Calculated properties

Zr2TiPd2In3 (Amm2)
functional: GGA-PBEsol
volume: 19 Å³ per atom

Y5C (R-3m), using the La5C cell parameters
functional: rVV10
lowest optical phonon at the zone centre (negative if imaginary): 22.48 cm⁻¹

Li2HgBr4 (I-42m), 0.5 GPa
functional: HSE
calculated band gap: 3.4 eV

ScAlB2N4 (Pm)
functional: r²SCAN
mean electronic relative permittivity: 5.630
long-wavelength refractive index (mean over directions): 2.373

Ti2Pt2NiCuAl2 (P-4m2), -1% [001] uniaxial strain
functional: r²SCAN
calculated band gap: 0.0 eV

W5Cu (Cmmm)
functional: HSE
calculated band gap: 0.0 eV

Ru3As7P5 (P1), +2% [010] uniaxial strain
functional: r²SCAN
energy relative to the unstrained cell: 4.135 meV/atom
uniaxial stress, positive in tension: 3.761 GPa

HfZrLiZn (P4mm)
functional: r2SCAN+SOC
formation energy: 0.1 eV per atom

NiCu3Al4 (P4/mmm)
functional: GGA-PBEsol
bulk modulus: 142 GPa

Na2Au2Se3S (Amm2)
functional: GGA-PBEsol
volume: 23 Å³ per atom

RbAlSe2 (R-3m)
functional: PET-OMat-S (machine-learned potential)
formation energy: -1.0 eV per atom

CsRbS (F-43m)
functional: HSE
Poisson's ratio (Hill average): 0.336
longitudinal speed of sound in a polycrystal: 2.825 km/s
transverse speed of sound in a polycrystal: 1.403 km/s
elastic Debye temperature: 134.3 K

Zn2Ga2O5 (R3m), -1.5% biaxial strain parallel to (10-10)
functional: MACE-MPA-0 (machine-learned potential)
remark: without LO-TO splitting
highest zone-center phonon: 628 cm⁻¹

TlCl2Br (Cm), 1.5 GPa
functional: B1WC
calculated smallest direct gap: 2.949 eV

Fe2Al3Ga (C2), +1% biaxial strain in the (001) plane
functional: MN15
calculated smallest direct gap: 2.651 eV

TaAlC2 (P4/mmm)
functional: HSE
density of states within about 0.2 eV of the Fermi level: 0.134 states/eV per atom
shear modulus (Hill average): 195.6 GPa
Young's modulus (Hill average): 476.6 GPa
elastic constant C11: 557.0 GPa
elastic constant C12: 149.6 GPa
elastic constant C13: 152.1 GPa